Computed values

formula, space group, case, method, remark, result
reaction Al(C2H5)(Cp)* → Al(C2H5)* + (Cp)* on Al/Sc-terminated Al3Sc(111), -, -, rev-vdW-DF2, this method missed its lab check, Ea from the adsorbed reactant 0.16 eV
InN (P63mc) with Te on 2.78% of the N sites (8.9×10²⁰ cm⁻³), -, "periodic array of neutral dopants, at the undoped r2SCAN lattice, no spin-orbit coupling", HSE06 on r2SCAN geometries, this method missed its lab check, Fermi energy measured from the top of the valence band 2.136 eV; blue shift of the absorption edge 1.646 eV; electron optical mass 0.381 m_0; unscreened plasma energy ħω_p 1.80 eV
dissociation of adsorbed Nb(CH₃)₃Cl₂ into adsorbed Nb(CH₃)₂Cl₂ and CH₃ on the Si-terminated NbSi₂(10-12) surface precovered with 13.7 silicon atoms per nm², -, 1.53 nm² cell, harmonic transition-state theory on r2SCAN+rVV10//rev-vdW-DF2, "the same calculation in rev-vdW-DF2 missed its lab check on clean surfaces' barriers; the layer has a lower arrangement that the search missed; the barrier may be too high, as the path starts above the reactants' lowest state; may be too fast, as any rise to the separated fragments isn't counted", log10 of the reactive sticking coefficient at 300 °C -6.0
reaction IrCp(CO)2(g) + 11/4 O3(g) → Ir(s) + 3/4 CpH(g) + 5/4 CO2(g) + 2 CO(g) + 11/4 O2(g) + 1/4 H2O(g), -, -, ωB97M-V with measured sublimation enthalpies, this method missed its lab check, reaction enthalpy at 298 K -10.43 eV
uncovered GaN(10-10), -, "band of the Mo-O stretch of O bonded to Mo (one mode per cell) at the reacting site after the step MoO2Cl2 → MoO2Cl* + Cl*, 1.0 nm² cell", r2SCAN+rVV10, not checked against measurements; the product may have lower forms, "integrated IR absorption intensity per cell, polarised along the surface normal 46 km/mol"
non-crystalline In–Ga–Zn oxide with [In]:[Ga]:[Zn] = 5:1:6, -, "O atom (bonded to 2 In and 2 Zn; 3.37 Å from the defect) at an O vacancy (charge 0; the missing O was bonded to 1 In and 2 Zn; nearest metals In at 1.3 Å, Zn at 1.7 Å, Zn at 2.7 Å, Zn at 2.8 Å and Zn at 3.2 Å)", DFT-r2SCAN, such values missed their lab check; a learned potential made the glass; includes a lasting rearrangement of the glass, ¹⁷O quadrupolar coupling constant C_Q 1.35 MHz; ηQ 0.35
tetragonal PbTiO₃, "P4mm, #99", "platinum substitutional on lead, with the pure elements as reservoirs", r2SCAN with HSE06 band edges, not checked against measurements, E_form (EF at midgap) 2.87 eV; thermodynamically stable charge state at EF = E_VBM + Eg/2 0.00 e
non-crystalline In–Ga–Zn oxide with [In]:[Ga]:[Zn] = 1:3:6, -, "O atom (of a hydroxyl; neighbours Zn at 1.94 Å (which has 4 O), Zn at 1.99 Å (5 O), Zn at 2.07 Å (5 O); H at 0.991 Å; 0.99 Å from the defect) at interstitial H (charge +1; as a hydroxyl; nearest metals Zn at 2.3 Å, Zn at 2.4 Å, Zn at 2.5 Å, Ga at 2.8 Å and Zn at 2.8 Å)", LAK ΔSCF on r2SCAN geometries, "a learned potential made the glass; without the cell's charged background, about 0.2 eV higher per unit of positive charge", O 1s BE shift vs. mean O BE of the defect-free film 1.73 eV